Simulation summary

| compound | method | nearest-neighbour Ti_ads–N_surf distance [Å] | minimum Ti-Ti bond length between adsorbate and surface [Å] | nearest-neighbour N_ads–Ti_surf distance [Å] | nearest-neighbour C_ads–Ti_surf distance [Å] | longest intra-adsorbate Ti-N bond length [Å] | longest intra-adsorbate C-N bond length [Å] |
|---|---|---|---|---|---|---|---|
| Ti(HN(CH3)2)(N(CH3)2)2Cp(NH) adsorbed on N/Ti-terminated TiN(100) | rev-vdW-DF2 | 2.05 | 2.88 | 1.98 | 2.65 | 2.60 | 1.48 |